DFT results

LDA gives ordered GeS<sub>0.5</sub>Se<sub>0.5</sub> (R-3m) a volume of 20 A^3/atom.
GGA-PBEsol gives AlB3N2P2 (R3m) (at 6 GPa) an average electron effective mass of 0.39 m_0.
PET-MAD-S 1.6 (machine-learned potential) predicts that rock-salt GeSe (Fm-3m) has a G<sub>Hill</sub> of 37.16 GPa, a Hill-averaged Young's modulus of 91.88 GPa, an elastic constant C<sub>11</sub> of 154.5 GPa, an elastic constant C<sub>12</sub> of 9.88 GPa, an elastic constant C<sub>44</sub> of 22.98 GPa and a ν<sub>VRH</sub> of 0.236.
SevenNet-0 (machine-learned potential) predicts that V<sub>4</sub>N (Pm-3m) (remark: without LO-TO splitting) has a maximum zone-center phonon frequency (no LO-TO splitting) of 529 1/cm.
r²SCAN gives Ti2MoN3 (Immm) (remark: doubtful: it includes the strain energy of another functional's geometry) an E<sub>f</sub> of -1.4 eV/atom.
GGA-PBEsol gives RuW<sub>2</sub>NbO<sub>8</sub> (Cmmm) a volume of 11 A^3/atom.
PBE+D3(BJ) predicts that ZrPtS<sub>4</sub> (P2/m) has a density ρ of 5.829 g/cm^3, an average nearest-neighbour interatomic distance of 2.449 Å, a lattice parameter a of 5.625 Å, a unit-cell parameter b of 3.608 Å, a c lattice constant of 5.825 Å and a β angle of the conventional unit cell of 92.92 °.
GGA-PBEsol gives GaAlP2 (Cm) (+1.6% biaxial strain in the (001) plane) a lowest Γ-point phonon frequency excluding acoustic modes (imaginary reported as negative) of 85.58 1/cm, an average high-frequency dielectric constant of 9.542 and a polarization-averaged long-wavelength refractive index of 3.089.
GGA-PBE gives Mg<sub>3</sub>Y<sub>2</sub>As<sub>4</sub> (P-43m) (+1.5% biaxial (001) strain at constant perpendicular cell length) a hole conductivity effective mass (directional harmonic mean) of 0.492 m_0, a total energy per atom referenced to zero strain of 4.363 meV/atom and an avg. in-plane stress (+ = tension) of 1.565 GPa.
r²SCAN predicts that Ga<sub>2</sub>AlP<sub>2</sub>As (P3m1) has a hole conductivity effective mass (directional harmonic mean) of 0.215 m_0, a G<sub>Hill</sub> of 52.45 GPa, a Hill-averaged Young's modulus of 130.1 GPa, an elastic constant C<sub>11</sub> of 162.9 GPa and an elastic constant C<sub>12</sub> of 48.97 GPa.
PBE+D3(BJ) predicts that wurtzite AlAs (P6<sub>3</sub>mc) (+2% biaxial strain parallel to (0001)) has a lowest Γ-point phonon frequency excluding acoustic modes (imaginary reported as negative) of 68.13 1/cm.
GFN1-xTB (tight binding) gives ZrPtSe4 (P2/m) (at 1.5 GPa) (remark: doubtful: it relaxed to a cell whose proportions differ from the given one's by over 8%) a computed energy band gap of 0.0 eV.